Simulation summary

formula	system	method	remark	result
Fe_Ga-H complex near the a-Al2O3/a-InGaZnO4 interface	2.3 Å into the amorphous InGaZnO4 from interface 1	HISS	one site in one model; not checked against measurements	energy required to remove the H atom to a free neutral atom at fixed defect charge +2 5.92 eV; energy required to remove the H atom to a free neutral atom at fixed defect charge +1 5.28 eV; energy required to remove the H atom to a free neutral atom at fixed defect charge 0 3.39 eV; H binding energy with E_F at the valence band edge of a-InGaZnO4 (free-atom reference, positive = bound) 5.92 eV; energy required to remove the H atom to a free atom, with the Fermi level at midgap of amorphous InGaZnO4 4.86 eV; energy gain on capture of a free H atom (positive if bound), Fermi level at the a-InGaZnO4 conduction band minimum 3.39 eV
H-decorated N_O defect in the near-interface region of a-Al2O3 on bixbyite In2O3(001)	7.2 Å into the bixbyite In2O3 from interface 1	HSE06	one site in one model; includes a wider rearrangement of the stack; the passivant doesn't stay bonded at the defect; an unsure charge correction; not checked against measurements	binding energy E_B of H (free-atom reference, ε_F = E_VBM of cubic bixbyite In2O3, positive for exothermic binding) 5.05 eV
a Si dangling bond (backed by three Si) with added H near the interface of SiO2 on Si(001) (model 3)	0.9 Å into the Si from interface 2	HSE06	one site in one model; a lower structure may be missing; this method missed its lab check	energy required to remove the H atom to a free neutral atom at fixed defect charge 0 3.36 eV; H detachment energy to a free atom (electron chemical potential at the Si valence band top, positive if bound) 3.36 eV; binding energy relative to an isolated H atom with the Fermi level at Si midgap (positive = bound) 3.36 eV; binding energy relative to an isolated H atom with the Fermi level at the Si conduction band minimum (positive = bound) 3.17 eV
oxygen vacancy with incorporated hydrogen near the interface between amorphous SiO2 and the amorphous InGaZnO4 beneath it	1.3 Å into the amorphous InGaZnO4 from interface 1	r2SCAN	one site in one model; the passivant doesn't stay bonded at the defect; includes a wider rearrangement of the stack; not checked against measurements	energy required to remove the H atom to a free neutral atom at fixed defect charge +1 3.67 eV
Ti_Ga-H complex near the a-HfO2/a-InGa3Zn2O8 interface	3.0 Å into the amorphous InGa3Zn2O8 from interface 1	HISS	one site in one model; includes a wider rearrangement of the stack; not checked against measurements	H binding energy with E_F at the valence band edge of a-InGa3Zn2O8 (free-atom reference, positive = bound) 6.41 eV; energy required to remove the H atom to a free atom, with the Fermi level at midgap of amorphous InGa3Zn2O8 4.51 eV; energy gain on capture of a free H atom (positive if bound), Fermi level at the a-InGa3Zn2O8 conduction band minimum 2.60 eV
an O vacancy with added H near the interface of amorphous Al2O3 on amorphous InGa3Zn2O8	5.2 Å into the amorphous Al2O3 from interface 1	HSE06	one site in one model; a lower structure may be missing; not checked against measurements	energy gain on capture of a free H atom (positive if bound), Fermi level at the a-InGa3Zn2O8 conduction band minimum 3.13 eV
oxygen vacancy with incorporated hydrogen near the interface between amorphous HfO2 and the amorphous In2O3 beneath it	2.4 Å into the amorphous In2O3 from interface 1	HSE06	one site in one model; a lower structure may be missing; the passivant doesn't stay bonded at the defect; includes a wider rearrangement of the stack; not checked against measurements	H binding energy with E_F at the valence band edge of a-In2O3 (free-atom reference, positive = bound) 5.13 eV; energy required to remove the H atom to a free atom, with the Fermi level at midgap of amorphous In2O3 4.11 eV; energy gain on capture of a free H atom (positive if bound), Fermi level at the a-In2O3 conduction band minimum 3.09 eV
oxygen vacancy with incorporated hydrogen near the interface between amorphous HfO2 and the amorphous InGaZnO4 beneath it	1.1 Å into the amorphous HfO2 from interface 1	HSE06	one site in one model; a nearby site is lower; a lower state of another sort isn't counted; a lower structure may be missing; the passivant doesn't stay bonded at the defect; its depth differs with its charge; not checked against measurements	energy required to remove the H atom to a free neutral atom at fixed defect charge +2 2.50 eV
Zn vacancy with added H near the interface of amorphous HfO2 on amorphous InGaZn4O7	2.2 Å into the amorphous InGaZn4O7 from interface 1	HISS	one site in one model; includes a wider rearrangement of the stack; the passivant doesn't stay bonded at the defect; its depth differs with its charge; not checked against measurements	energy gain on capture of a free H atom (positive if bound), Fermi level at the a-InGaZn4O7 conduction band minimum 2.95 eV
an N dangling bond (backed by two Si) with added H near the interface of SiO2 on Si3N4	5.1 Å into the amorphous Si3N4 from interface 1	r2SCAN	one site in one model; a lower structure may be missing; not checked against measurements	energy required to remove the H atom to a free neutral atom at fixed defect charge 0 4.64 eV; H binding energy with E_F at the valence band edge of a-Si3N4 (free-atom reference, positive = bound) 4.64 eV; energy required to remove the H atom to a free atom, with the Fermi level at midgap of amorphous Si3N4 3.60 eV; energy gain on capture of a free H atom (positive if bound), Fermi level at the a-Si3N4 conduction band minimum 1.26 eV
dangling bond on oxygen bridging two aluminum atoms, with hydrogen introduced, near the interface of an amorphous Al2O3 film on a single layer of MoS2	2.0 Å into the amorphous Al2O3 from interface 2	r²SCAN+rVV10	one site in one model; a lower structure may be missing; a lower state of another sort isn't counted; not checked against measurements	energy required to remove the H atom to a free neutral atom at fixed defect charge 0 5.02 eV; binding energy (positive if bound) relative to a free H atom (Fermi level at the VBM of monolayer MoS2) 5.02 eV; binding energy (positive if bound) relative to a free H atom (Fermi level at mid-gap of monolayer MoS2) 4.48 eV; binding energy (positive if bound) relative to a free H atom (Fermi level at the CBM of monolayer MoS2) 3.62 eV
oxygen vacancy with incorporated hydrogen near the interface between amorphous HfO2 and the amorphous In3GaZn2O8 beneath it	0.1 Å into the amorphous HfO2 from interface 1	r2SCAN	one site in one model; a lower structure may be missing; the passivant doesn't stay bonded at the defect; includes a wider rearrangement of the stack; not checked against measurements	energy required to remove the H atom to a free neutral atom at fixed defect charge +2 0.36 eV; H binding energy with E_F at the valence band edge of a-In3GaZn2O8 (free-atom reference, positive = bound) 4.64 eV; energy required to remove the H atom to a free atom, with the Fermi level at midgap of amorphous In3GaZn2O8 4.05 eV; energy gain on capture of a free H atom (positive if bound), Fermi level at the a-In3GaZn2O8 conduction band minimum 3.46 eV
a Si dangling bond (backed by three C) with added H near the interface of SiO2 on 4H-SiC(1-100)	0.4 Å into the 4H-SiC from interface 2	r2SCAN	one site in one model; a nearby site is lower; a lower state of another sort isn't counted; a lower structure may be missing; the same calculation in HSE06 missed its lab check	energy required to remove the H atom to a free neutral atom at fixed defect charge 0 3.80 eV
As dangling bond (backed by one As, one Ga and one In) with added H near the interface of Al2O3 on As-terminated In0.5Ga0.5As(001)	1.3 Å into the In0.5Ga0.5As from interface 2, the lower As-terminated (001) face of In0.5Ga0.5As against Al2O3	r2SCAN	one site in one model; a lower structure may be missing; not checked against measurements	binding energy (BE) relative to gas-phase atomic H (E_F − E_VBM = 0 in In0.5Ga0.5As, positive means bound) 2.62 eV; binding energy relative to an isolated H atom with the Fermi level at midgap of In0.5Ga0.5As (positive = bound) 2.52 eV; energy released on binding a free H atom with the Fermi level at the bottom of the In0.5Ga0.5As conduction band 2.43 eV
oxygen vacancy with incorporated hydrogen near the interface between amorphous Al2O3 and the amorphous In3GaZn2O8 beneath it	1.3 Å into the amorphous Al2O3 from interface 1	r2SCAN	one site in one model; a nearby site is lower; a lower state of another sort isn't counted; a lower structure may be missing; the passivant doesn't stay bonded at the defect; includes a wider rearrangement of the stack; its depth differs with its charge; not checked against measurements	H binding energy with E_F at the valence band edge of a-In3GaZn2O8 (free-atom reference, positive = bound) 5.23 eV; energy required to remove the H atom to a free atom, with the Fermi level at midgap of amorphous In3GaZn2O8 4.64 eV; energy gain on capture of a free H atom (positive if bound), Fermi level at the a-In3GaZn2O8 conduction band minimum 4.05 eV
Hf_Zn-H complex near the a-Al2O3/a-InGaZn4O7 interface	2.3 Å into the amorphous InGaZn4O7 from interface 1	HISS	one site in one model; not checked against measurements	energy required to remove the H atom to a free neutral atom at fixed defect charge +2 1.92 eV; H binding energy with E_F at the valence band edge of a-InGaZn4O7 (free-atom reference, positive = bound) 5.13 eV; energy required to remove the H atom to a free atom, with the Fermi level at midgap of amorphous InGaZn4O7 3.43 eV; energy gain on capture of a free H atom (positive if bound), Fermi level at the a-InGaZn4O7 conduction band minimum 3.03 eV